ScTiO2(BO3) in Cc, (11-1) facet / r2SCAN meta-GGA / E_surf: 1.21 J/m2
indium titanium sulfide (In2TiS5) in C2/m, (010) facet / r²SCAN+rVV10 / E_surf: 0.47 J/m2
ZnSiAs2(110) in P-42c / r²SCAN+rVV10 / E_surf: 0.88 J/m2
ZnBeSiO4(01-12) in R3 / r2SCAN meta-GGA / E_surf: 1.49 J/m2